DFT results

TlV₅Se₈ (Cm) / r2SCAN shifted to the HSE06 gap / zero-frequency electronic refractive index 3.79 / optical permittivity ε_opt 14.4 / RI at 589 nm 3.24 / optical anisotropy Δn in the long-wavelength limit 0.179 / 589 nm birefringence 0.476 / direct absorption edge (α = 1 μm⁻¹) 0.90 eV
TlLaTeS (R3̄m) / r2SCAN shifted to the HSE06 gap+SOC / zero-frequency electronic refractive index 2.92 / optical permittivity ε_opt 8.55 / RI at 589 nm 3.64 / optical anisotropy Δn in the long-wavelength limit 0.034 / 589 nm birefringence 0.169 / direct absorption edge (α = 1 μm⁻¹) 1.89 eV
K₃Ce₂TiS₆ (C2/m) / r2SCAN+rVV10 shifted to the HSE06 gap / zero-frequency electronic refractive index 2.13 / optical permittivity ε_opt 4.56 / RI at 589 nm 2.30 / optical anisotropy Δn in the long-wavelength limit 0.169 / 589 nm birefringence 0.348 / direct absorption edge (α = 1 μm⁻¹) 2.26 eV
Rb₂SrSn₂Te₄ (C2/m) / r2SCAN+rVV10 shifted to the HSE06 gap / zero-frequency electronic refractive index 2.94 / optical permittivity ε_opt 8.65 / RI at 589 nm 2.85 / optical anisotropy Δn in the long-wavelength limit 0.727 / 589 nm birefringence 0.229 / direct absorption edge (α = 1 μm⁻¹) 1.30 eV
Ag₃(PO₄)₂ (P2₁/c) / r2SCAN shifted to the HSE06 gap / zero-frequency electronic refractive index 2.87 / optical permittivity ε_opt 8.22 / RI at 589 nm 3.25 / optical anisotropy Δn in the long-wavelength limit 0.768 / 589 nm birefringence 0.188 / direct absorption edge (α = 1 μm⁻¹) 1.58 eV
PZO (Pnma) / r2SCAN shifted to the HSE06 gap+SOC / zero-frequency electronic refractive index 2.41 / optical permittivity ε_opt 5.83 / RI at 589 nm 2.53 / optical anisotropy Δn in the long-wavelength limit 0.029 / 589 nm birefringence 0.032 / reciprocal dispersive power 17 [expt.: PbZrO3 (Pbam): refractive index 2.16 (at 589 nm, least principal value), electronic permittivity 4.8]
TlVSbCl6 (P312) / r2SCAN+U+rVV10 shifted to the HSE06 gap / zero-frequency electronic refractive index 1.99 / optical permittivity ε_opt 3.97 / RI at 589 nm 2.08 / optical anisotropy Δn in the long-wavelength limit 0.027 / 589 nm birefringence 0.031 / reciprocal dispersive power 14
Tl₂CuHgCl₆ (C2/m) / r2SCAN+rVV10 shifted to the HSE06 gap / zero-frequency electronic refractive index 2.06 / optical permittivity ε_opt 4.23 / RI at 589 nm 2.20 / optical anisotropy Δn in the long-wavelength limit 0.073 / 589 nm birefringence 0.160 / direct absorption edge (α = 1 μm⁻¹) 2.44 eV